| Formula | Space group | Case | Functional | Remark | Result |
|---|---|---|---|---|---|
| Ag$_{2}$AuIn | P4mm, No. 99 | lattice fixed to that of AuInSn$_{2}$ | DFT (LDA) | - | density of electronic states g(E) within roughly 0.2 eV on either side of the Fermi level 0.371 states/eV per atom |
| AsFeS$_{4}$ | C2/m, No. 12 | - | r²SCAN+rVV10 | not the ground state | frequency of the lowest Γ-point optical mode (negative values denote imaginary frequencies) 152.8 cm^-1 |
| Sr2N2Cl | C2/c | - | DFT-HSE06 | - | volume per atom 20.0 Å³ per atom |
| AsCa$_{4}$P$_{11}$ | P1, No. 1 | (100) plane strained biaxially by +2%, remaining dimensions unchanged | DFT-r2SCAN | - | strain energy per atom 5.430 meV per atom; average in-plane stress (σ$_{xx}$ + σ$_{yy}$)/2 (tensile > 0) 1.875 GPa |